HfCl4 adsorbed on a full inhibitor layer of pivalic acid (bound by tBuCOOH + OH* → C5H9O2* + H2O; 2.8 per nm²) on a-SiO₂ slab with 4.1 surface OH per nm² (1.45 nm² cell) was studied in HSE06-D3(BJ)//r2SCAN+rVV10 (remark: not checked against measurements; one patch of a glass that a learned potential made; the slab has a lower form), where its molecular adsorption energy (negative if bound) equals -1.17 eV.
Within scalar-relativistic r2SCAN, an isolated pair of neutral Be and In atoms (lowest electronic state found, spin-unrestricted) is found to have a net number of unpaired spins (1.5 Å apart) of 3, a net number of unpaired spins (1.6 Å apart) of 3, a net number of unpaired spins (1.8 Å apart) of 3, a net number of unpaired spins (2.2 Å apart) of 1 and a net number of unpaired spins (2.4 Å apart) of 1.